Computed values

According to r²SCAN+rVV10, SrCd2As2 (space group P-3m1, no. 164) has a density of 6.04 g/cm³, an energy above competing phases of -92 meV/atom and a cohesive energy of 2.92 eV/atom. According to r2SCAN meta-GGA, Ca7GdF16 (space group P-6m2, no. 187) has a density of 4.08 g/cm³, an energy above competing phases of 242 meV/atom and a states at Fermi level of 0.27 per eV per atom. According to r²SCAN+rVV10, K2PdTe2 (space group Immm, no. 71) has a density of 4.58 g/cm³, an energy above competing phases of -32 meV/atom and a cohesive energy of 3.19 eV/atom. At the r2SCAN meta-GGA level, Ti8N8Te (space group Cmmm) (no spin) shows a density of 4.96 g/cm³, a cohesive energy of 6.30 eV/atom and a states at Fermi level of 0.335 per eV per atom. According to rev-vdW-DF2, Mo2Te3 (space group C2/m, no. 12) has a density of 7.69 g/cm³, an energy above competing phases of 55 meV/atom and a states at Fermi level of 0.51 per eV per atom. At the r²SCAN+rVV10 level, Rb3VTeSe3 (space group Pnma, no. 62) shows a density of 3.98 g/cm³, an energy above competing phases of 10 meV/atom and a cohesive energy of 3.44 eV/atom. At the r²SCAN+U level, KNaBaCu4O8 (space group Amm2, no. 38) shows a density of 4.41 g/cm³ and an energy above competing phases of 21 meV/atom. According to r²SCAN+rVV10, RbNa2Al4Ti6N13 (space group P-3m1) has a density of 4.14 g/cm³, an energy above competing phases of 54 meV/atom and a cohesive energy of 5.74 eV/atom. At the r2SCAN meta-GGA level, SrGa2O4 (space group Pnma) shows a density of 6.26 g/cm³, an energy above competing phases of 95 meV/atom and a cohesive energy of 5.02 eV/atom. At the r2SCAN meta-GGA level, Ta3GaGe4As (space group C2, no. 5) shows a density of 11.24 g/cm³, an energy above competing phases of 105 meV/atom, a cohesive energy of 5.23 eV/atom and a states at Fermi level of 0.39 per eV per atom. At the r2SCAN meta-GGA level, Mn2Co2GeSi (space group P1) shows a density of 7.33 g/cm³, an energy above competing phases of 13 meV/atom, a cohesive energy of 4.44 eV/atom and a states at Fermi level of 0.30 per eV per atom. At the r²SCAN+U+rVV10 level, Cu5CdSi8O20(OH)4 (space group P-1, no. 2) shows a density of 3.79 g/cm³ and an energy above competing phases of 24 meV/atom.